Computed values

We ran r2SCAN meta-GGA on As$_{4}$HfNi$_{4}$Ti$_{2}$ in Pm (remark: metallic, and in good metals electrons carry most of the heat) and found that its Pugh ratio (K/G) is 2.03, its longitudinal speed of sound is 5.52 km/s, its shear sound velocity is 3.01 km/s, its average sound velocity is 3.36 km/s, its Debye temperature θ$_{D}$ is 407 K and its κ$_{min}$ is 1.1 W/(m K).

We ran r2SCAN meta-GGA on FeS$_{2}$Ti$_{6}$ in P$\bar{6}$2m and found that its net magnetization is 0.027 T and its spin polarisation at the Fermi level is 13 %.

When NiPd$_{3}$Y$_{4}$ in Pmm2 is calculated with r2SCAN meta-GGA, the real part of the dielectric function at 633 nm is -1.8 and the imaginary relative permittivity (2nk) at 633 nm is 16.

We ran r2SCAN+rVV10 on Cl$_{7}$Li$_{3}$Pb$_{2}$ in Cmc2$_{1}$ and found that its nearest-neighbour Li–Cl distance is 2.31 Å and its nearest-neighbour Pb–Cl distance is 2.79 Å.

When BaCuGaSr in R3m is calculated with r2SCAN+rVV10, the Ba 5d partial density of states at the Fermi level per eV per Ba atom is 0.90, the Sr 4d partial density of states at the Fermi level per eV per Sr atom is 0.62, the Cu 3d partial density of states at the Fermi level per eV per Cu atom is 0.11, the Ga 4s partial density of states at the Fermi level per eV per Ga atom is 0.034 and the Ga 4p partial density of states at the Fermi level per eV per Ga atom is 1.04.

We ran r2SCAN meta-GGA on Ag$_{6}$ClF$_{7}$ in R3 and found that its electron band mass is 4.00 m_e.

We ran r2SCAN meta-GGA on Mn$_{3}$P$_{2}$ in C2/m and found that its density of states at the Fermi energy is 0.45 per eV per atom.

When As$_{2}$CsCu$_{2}$K$_{3}$ in Pm is calculated with r2SCAN+rVV10, the ⟨q$_{Bader}$⟩(Cs) is 0.65 e, the ⟨q$_{Bader}$⟩(K) is 0.74 e, the ⟨q$_{Bader}$⟩(Cu) is -0.13 e and the ⟨q$_{Bader}$⟩(As) is -1.31 e.

We ran r2SCAN meta-GGA on Cu$_{4}$GeP$_{3}$Sr$_{2}$ in P$\bar{4}$m2 and found that its average volume per atom is 17.1 Å^3/atom.

We ran r2SCAN meta-GGA on Cr$_{3}$InPd$_{12}$ in P4/mmm and found that its formation energy per atom is -0.24 eV atom⁻¹.

We ran r2SCAN meta-GGA on Ag$_{2}$Al$_{2}$Au$_{5}$ in C2/m and found that its elastic modulus c$_{46}$ is -7.9 GPa.

When Nb$_{6}$OsPt in Pm$\bar{3}$ is calculated with r2SCAN meta-GGA, the imaginary part of the interband dielectric function at 0.5 eV is 98, the imaginary part of the interband dielectric function at 0.75 eV is 75, the imaginary part of the interband dielectric function at 1 eV is 64, the imaginary part of the interband dielectric function at 1.25 eV is 52, the imaginary part of the interband dielectric function at 1.5 eV is 49 and the imaginary part of the interband dielectric function at 2 eV is 37.

We ran r2SCAN meta-GGA on B2 PuRu and found that its unscreened Drude plasma energy is 5.08 eV, its lowest plasmon frequency is 12.27 eV, its LSPR quality factor −ε′/ε″ (λ = 633 nm) is 0.11, its percentage of solar radiation absorbed by an opaque slab is 37 %, its daylight transmittance of a 10 nm film is 21 % and its mean interband ε″ (800–2500 nm) is 49.

We ran r2SCAN meta-GGA on GeK$_{2}$O$_{6}$Te in R3 and found that its ⟨q$_{Bader}$⟩(K) is 0.86 e, its ⟨q$_{Bader}$⟩(Ge) is 2.51 e, its ⟨q$_{Bader}$⟩(Te) is 3.37 e and its ⟨q$_{Bader}$⟩(O) is -1.27 e.

When ClF$_{2}$NaO$_{2}$ in Cmcm is calculated with r2SCAN+SOC, the valence-band spin-splitting energy is 0.00 meV, the spin-splitting coefficient α$_{VB}$ is 0.00 eV Å, the spin-splitting energy ΔE (CB) is 0.00 meV and the spin-splitting coefficient α for conduction electrons is 0.00 eV Å.

We ran r2SCAN meta-GGA on Au$_{2}$CaGa in R$\bar{3}$m and found that its daylight transmittance of a 10 nm film is 53 %, its hyperbolic bandwidth is 0.00 eV and its mean interband ε″ (800–2500 nm) is 18.

When GeLaNb in I4/mmm is calculated with r2SCAN meta-GGA, the total magnetic moment per atom is 0.00 μB/atom.

When F$_{9}$Fr$_{3}$Hg$_{2}$Pb in P$\bar{3}$m1 is calculated with r2SCAN meta-GGA, the formation energy per atom is -2.34 eV atom⁻¹.

We ran r2SCAN+rVV10 on Ca$_{3}$Se$_{4}$Sn in P4/mmm and found that its average volume per atom is 26.2 Å^3/atom.

We ran r2SCAN+rVV10 on Bi$_{2}$CaS$_{4}$ in Pnma and found that its hole mass parallel to the c-axis is 0.40 m_e, its hole effective mass along the a axis is 1.9 m_e and its hole effective mass along b is 3.1 m_e.

We ran r2SCAN meta-GGA on Rh$_{8}$Sb$_{2}$Sn in Immm and found that its principal component of the electric field gradient at the tin site is -3.36 ×10²¹ V/m², its η of the EFG at Sn is 0.32, its principal component of the electric field gradient at the antimony site is -7.26 ×10²¹ V/m², its η of the EFG at Sb is 0.45, its Sb NQCC (absolute value) is 95.3 MHz and its frequency of the uppermost Sb NQR line is 27.6 MHz.

When Cu$_{2}$PtSr in R3m is calculated with r2SCAN meta-GGA, the absorption cross section per particle volume (C$_{abs}$/V) for a small sphere immersed in water, 400 to 700 nm is 21 μm²/μm³ and the absorption cross section per particle volume (C$_{abs}$/V) for a small sphere immersed in water, 700 to 1350 nm is 9.1 μm²/μm³.

We ran r2SCAN meta-GGA on BiSF in P63/mmc and found that its electron occupation of the 6s subshell per bismuth atom is 1.9, its mean energy of the filled bismuth 6s states measured from the valence band edge is -9.48 eV, its electron occupation of the 6p subshell per bismuth atom is 1.5, its mean energy of the filled bismuth 6p states measured from the valence band edge is -3.65 eV, its electron occupation of the 3p subshell per sulfur atom is 4.7 and its mean energy of the filled sulfur 3p states measured from the valence band edge is -1.93 eV.

When Br$_{6}$Cd$_{2}$NaRb in R3 is calculated with r2SCAN+rVV10, the energy above hull (E$_{hull}$) is 61 meV per atom, the cohesive energy is 2.70 eV atom⁻¹ and the density is 4.41 g cm⁻³.